Crystal	Space group	System	Functional	Result
Cu7Si	Fm-3m	+1% [110] uniaxial strain	r²SCAN-L	N(E) within ~0.2 eV of EF 0.263 states/eV per atom; energy relative to the unstrained structure 0.072 meV/atom; uniaxial tensile stress (negative in compression) 1.625 GPa
BaIrRhSn2	I-4m2	-	PBEsol	N(E) within ~0.2 eV of EF 0.414 states/eV per atom; VRH shear modulus G 40.11 GPa; E_Hill 102.7 GPa; stiffness matrix element C11 136.8 GPa; stiffness matrix element C12 61.83 GPa; stiffness matrix element C13 55.97 GPa
1T-tantalum(IV) selenide	P-3m1	+1.6% [11-20] uniaxial strain	r²SCAN+D3(BJ)	N(E) within ~0.2 eV of EF 0.538 states/eV per atom; Fermi-surface average of vF 5.088 10⁵ m/s; energy relative to the unstrained structure 2.401 meV/atom; uniaxial tensile stress (negative in compression) 2.024 GPa
MoNiTi	Fmmm	-	revTPSS	N(E) within ~0.2 eV of EF 1.059 states/eV per atom
LaRuSi3	I4mm	-	LAK	N(E) within ~0.2 eV of EF 0.370 states/eV per atom
Pd4Au	Immm	+1.5% biaxial strain in the (010) plane	r²SCAN+SOC	N(E) within ~0.2 eV of EF 1.639 states/eV per atom
LiNaNb2Se6	Pmm2	-	LDA	N(E) within ~0.2 eV of EF 0.173 states/eV per atom
Ta2WC2Si	I4mm	-	HSE06	N(E) within ~0.2 eV of EF 0.315 states/eV per atom
Ga2Al2AsSb3	P3m1	-	SCAN+rVV10	N(E) within ~0.2 eV of EF 0.031 states/eV per atom
WAlO4	Cmmm	-	r²SCAN+SOC	N(E) within ~0.2 eV of EF 0.170 states/eV per atom
ZrFeRhGa	F-43m	-0.75% biaxial strain in the (001) plane	LDA (VWN)	N(E) within ~0.2 eV of EF 0.178 states/eV per atom; Fermi-surface average of vF 2.870 10⁵ m/s
AlN2Ta4Zn	P-6m2	using the V4ZnAlN2 cell parameters	HSEsol	N(E) within ~0.2 eV of EF 0.261 states/eV per atom